Calculated properties

At the PET-OMat-S (machine-learned potential) level, HfGeTi$_{2}$O$_{8}$ (P422, No. 89) (at 5 GPa) shows a cell volume per atom of 9.9 Å³/atom.

At the LDA level, Cd$_{4}$SSe$_{2}$Te (P3m1, No. 156) shows a cell volume per atom of 27.9 Å³/atom.

At the GFN1-xTB (tight binding) level, SnGe$_{2}$Si (Cm, No. 8) (uniaxially strained by +3% along [100]) shows a cell volume per atom of 25.8 Å³/atom.

According to GFN1-xTB (tight binding), CdZnGa$_{4}$O$_{8}$ (F$\bar{4}$3m, No. 216) (uniaxially strained by +1% along [001]) has a cell volume per atom of 11.9 Å³/atom.

According to GGA-PBEsol, Na$_{5}$Cl$_{4}$Br (R$\bar{3}$m, No. 166) (ε$_{biax}$ = -1.2% in the (0001) plane) has a cell volume per atom of 22.4 Å³/atom.

At the GGA-PBE level, K$_{4}$AsI (I4/mmm, No. 139) shows a cell volume per atom of 45.7 Å³/atom.

According to GGA-PBE, PtRu$_{2}$Ni (P$\bar{6}$m2, No. 187) has a cell volume per atom of 13.7 Å³/atom.

According to GGA-PBEsol, InGaAlN3 (P3m1) has a cell volume per atom of 12.4 Å³/atom.